First-principles data

With PET-OMat-S (machine-learned potential), we obtain for NbSbTi2 (P4/mmm) a second-order elastic constant C44 of 55.39 GPa, a VRH Poisson's ratio of 0.306, a polycrystalline P-wave velocity of 5.303 km s⁻¹, a transverse wave speed cT in a polycrystalline solid of 2.805 km s⁻¹ and a ΘD (elastic) of 354.4 K. As measured, MnTe2 (Pa-3) has a density of 6.15 g/cm³ (from lattice constant). Calculations on MnTe2 (Cmce) with rev-vdW-DF2 yield a cell parameter a of 3.781 Å, a unit-cell parameter b of 6.445 Å, a length of lattice vector c of 12.62 Å, a theoretical density of 6.699 g/cm^3, an average nearest-neighbor distance of 2.655 Å and a smallest first-neighbour distance of manganese of 2.655 Å. With PBEsol, we obtain for BeHgSe3Zn (Cm) a formation enthalpy of -0.52 eV/atom. With HLE16, we obtain for ordered In0.5Sc0.5N (P-3m1) a mean clamped-ion dielectric constant of 6.710 and a mean long-wavelength refractive index of 2.590. With MS0, we obtain for MoS2 (R-3m) a DOS within ~0.2 eV of EF of 0.449 states/eV per atom and a ⟨vF⟩ of 3.534 10⁵ m/s. Calculations on Bi2O7Os2 (Fd-3m) with PBEsol yield a formation enthalpy of -1.13 eV/atom. With SOGGA, we obtain for Cu2MgS4Sn (P-42m) a volume of 20.0 Å^3/atom. With rev-vdW-DF2, we obtain for Te8TiWZr2 (C2/m) (-3% biaxial strain in the (100) plane) a computed energy gap of 0.00 eV. With PBEsol, we obtain for CaNiCl6 (R-3) a bulk modulus of 32 GPa. With r2SCAN, we obtain for Co2Nb3RuSi3 (P3m1) a formation enthalpy of -0.28 eV/atom. With HSE06, we obtain for AlCd4Hf5 (P4/mmm) (+1.5% biaxial strain in the (001) plane, other dimensions held) a computed energy gap of 0.00 eV. As measured, CoPt3 (L1_2 ordered, Pm-3m) has an ordered moment of 1.64 μB (for Co, bulk, chemically ordered, polarized neutron scattering). Calculations on CoPt3 (Pm-3m) (spins parallel) with MS0 yield a DOS within ~0.4 eV of EF of 1.252 states/eV per atom, a degree of spin polarisation around EF of -47.26 % and a highest spin magnetic moment among all atomic sites of 2.229 μB. With r2SCAN, we obtain for LuOSn (P4/nmm) (on the lattice of GdSnO) a DOS within ~0.2 eV of EF of 0.186 states/eV per atom. With PBEsol, we obtain for ordered Mg0.5Cd0.5Te (Amm2) an electron effective mass of 0.15 m0. Calculations on Al2S4Te (C2/m) (+4.5% shear strain between [010] and [100]) with LDA yield a directionally averaged hole effective mass (harmonic mean) of 0.996 m0. With HSE06, we obtain for Rb2NbO3F (I4mm) a cell parameter a of 3.983 Å, a length of lattice vector c of 14.71 Å, a theoretical density of 4.706 g/cm^3 and an average nearest-neighbor distance of 2.220 Å.